Simulation summary

When BP (F-43m) at a substitutional C doping level of 6.7×10²⁰ cm⁻³ (B-site dopant fraction x = 1.56%) (periodic array of neutral dopants, at the undoped r2SCAN lattice, no spin-orbit coupling) is calculated with LAK on r2SCAN geometries (remark: not checked against measurements; the Fermi level is uncertain), the electron Fermi energy referenced to the conduction band edge is 0.141 eV.